First-principles data

Calculations on C9H7NS2 in P21/c with r²SCAN+rVV10 yield a heat of formation of 0.02 eV/atom. Calculations on Ni5CuSb2 in I4/mmm, no. 139 with DFT (r2SCAN) yield a heat of formation of -0.05 eV/atom. Calculations on SrZr3N4 in P63/mmc, no. 194 with DFT (r2SCAN) yield a heat of formation of -1.76 eV/atom. With DFT (r2SCAN), we obtain for Zr2TaCu6 in P6/mmm, no. 191 a heat of formation of -0.09 eV/atom.